First-principles data

Calculations on sanbornite (BaSi2O5) with r²SCAN yield a bulk modulus B of 58 GPa. With r²SCAN, we obtain for tetragonal MnAlSi [I4mm] a bulk modulus B of 188 GPa. Calculations on the (110) surface of MgNiIr5CdB2 [P42/mnm] with r²SCAN yield a ΔE_ads(H2O) at the r²SCAN level of -0.86 eV, a ΔE_ads(NH3) at the r²SCAN level of -0.92 eV and an adsorption energy of H2O relative to that of NH3 at the r²SCAN level of 0.060 eV. With r²SCAN, we obtain for the (001) surface of La2Ni5P5 [I4/mmm] (no spin) a work function Φ of 5.15 eV. With r²SCAN, we obtain for Sc5O4N2 [Cmcm] a net spin moment of 0.00 Bohr magnetons per atom. Calculations on orthorhombic Pb2UO5 [Immm] with HSE06+D3 yield a volume of 16.0 Å3/atom. Calculations on hexagonal La3ReO6Cl3 [P63/m] with r2SCAN+rVV10 yield a density of 6.45 g/cm^3, an energy above the convex hull of competing phases of -38 meV/atom and a cohesive energy of 6.28 eV/atom. Calculations on tetragonal ordered Mg0.25Hg0.5Zn0.25Se [I-4] with DD-r2SCANH with spin-orbit coupling yield a computed VBM–CBM gap of 1.46 eV. Calculations on Sr2GeO4 [Pnma] with HSE yield a computed VBM–CBM gap of 5.55 eV. With r²SCAN, we obtain for TaNbN2 [P-6] a volume of 11.4 Å3/atom. Calculations on cubic Ba2La2Bi3 [I213] with r2SCAN+rVV10 yield a volume of 37.6 Å3/atom. Calculations on a (0001)-oriented surface of rhombohedral Ba2SbBr [R-3m] with r²SCAN yield a valence band maximum below the vacuum level of 3.82 eV. With r2SCAN+rVV10, we obtain for tetragonal BaO2 [I4/mmm] a net spin moment of 0.00 Bohr magnetons per atom. With r²SCAN, we obtain for xenotime-type LuAsO4 a bulk modulus B of 151 GPa. With r2SCAN+rVV10, we obtain for a (0001)-oriented surface of rhombohedral Sr6Ca2As2Te5 [R-3m] a specific surface energy of 0.62 J/m^2. With r²SCAN, we obtain for V5W4S [Cmcm] a modulus of rigidity of 103 GPa and a modulus of elasticity of 270 GPa.